* Ga-Zn-O in the amorphous phase (Ga:Zn at. ratio 2:1), Ga atom (bonded to 4 O; 3.41 Å from the defect) at an O vacancy holding two H (charge +2; as one H on metal and a hydroxyl; the missing O was bonded to 2 Ga and 1 Zn; nearest metals Zn at 1.7 Å, Ga at 1.8 Å, Ga at 3.1 Å, Ga at 3.3 Å and Ga at 3.3 Å): DFT (r2SCAN) (remark: such values missed their lab check; a learned potential made the glass; includes a lasting rearrangement of the glass) quadrupole interaction constant C_Q of the ⁷¹Ga nucleus 16.5 MHz, quadrupolar asymmetry parameter ηQ 0.87
* a-Ga2O3, Ga atom (with a share of the trapped electrons; neighbours O at 1.88, 2.01, 2.04 and 2.34 Å; nearest metal Ga at 2.64 Å; 1.67 Å from the defect) at an O vacancy (charge 0; the missing O was bonded to 3 Ga; nearest metals Ga at 1.7 Å, Ga at 1.7 Å, Ga at 2.1 Å, Ga at 3.1 Å and Ga at 3.2 Å): LAK on r2SCAN geometries (remark: such values missed their lab check; a learned potential made the glass) quadrupole interaction constant C_Q of the ⁷¹Ga nucleus -28.0 MHz, quadrupolar asymmetry parameter ηQ 0.20
* amorphous Ga-Zn oxide (Ga:Zn = 5:1), Ga atom (bonded to 4 O; 2.66 Å from the defect) at interstitial H (charge -1; as a hydroxyl; nearest metals Ga at 2.2 Å, Zn at 2.5 Å, Ga at 2.5 Å, Ga at 2.7 Å and Ga at 3.1 Å): DFT (r2SCAN) (remark: such values missed their lab check; a learned potential made the glass; metals trap two of the electrons; includes a lasting rearrangement of the glass) quadrupole interaction constant C_Q of the ⁷¹Ga nucleus 16.1 MHz, quadrupolar asymmetry parameter ηQ 0.60
* amorphous In-Ga oxide (In:Ga = 1:5), Ga atom (bonded to 3 O and 1 H; to 4 O without the defect; 1.52 Å from the defect) at an O vacancy holding one H (charge +1; as H on metal; the missing O was bonded to 3 Ga; nearest metals Ga at 1.5 Å, Ga at 1.9 Å, Ga at 3.4 Å, Ga at 3.6 Å and Ga at 3.6 Å): LAK on r2SCAN geometries (remark: such values missed their lab check; a learned potential made the glass; includes a lasting rearrangement of the glass) quadrupole interaction constant C_Q of the ⁷¹Ga nucleus -32.6 MHz
* a-InGaZnO (In:Ga:Zn = 1:4:1), Ga atom (bonded to 4 O at 1.82 to 1.89 Å) (the higher in coupling of 2 such), defect-free, quenched sample 6: LAK on r2SCAN geometries (remark: such values missed their lab check; a learned potential made the glass) quadrupole interaction constant C_Q of the ⁷¹Ga nucleus -16.8 MHz
* Ga-Zn-O in the amorphous phase (Ga:Zn at. ratio 1:1), Ga atom (bonded to 4 O at 1.83 to 1.89 Å), defect-free, quenched sample 6: LAK on r2SCAN geometries (remark: such values missed their lab check; a learned potential made the glass) quadrupole interaction constant C_Q of the ⁷¹Ga nucleus 18.7 MHz
* In-Ga-O in the amorphous phase (In:Ga at. ratio 1:2), Ga atom (bonded to 4 O; 3.87 Å from the defect) at an O vacancy (charge 0; the missing O was bonded to 3 In and 1 Ga; nearest metals Ga at 1.8 Å, In at 2.0 Å, In at 2.0 Å, In at 2.8 Å and In at 3.6 Å): LAK on r2SCAN geometries (remark: such values missed their lab check; a learned potential made the glass) quadrupole interaction constant C_Q of the ⁷¹Ga nucleus -14.9 MHz
* In-Ga-O in the amorphous phase (In:Ga at. ratio 2:1), Ga atom (bonded to 4 O at 1.81 to 1.87 Å), defect-free, quenched sample 5: r2SCAN with semicore states (remark: such values missed their lab check; a learned potential made the glass) quadrupole interaction constant C_Q of the ⁷¹Ga nucleus -24.5 MHz